Calculated properties

crystal, symmetry, case, theory, result
tetragonal Pd-Zn-In compound Pd2ZnIn, P4/mmm, -, DFT-r2SCAN, cell length a 3.054 Å; cell length c 6.724 Å
tetragonal Cs2Sr2PAs, P4mm, "point defect Si_As, 25% Si", DFT-HSE06, cell length a 5.471 Å; cell length c 8.173 Å; ⟨d⟩ from the doped site to its 4 NNs 3.203 Å; relative change in mean atomic volume 0.978 %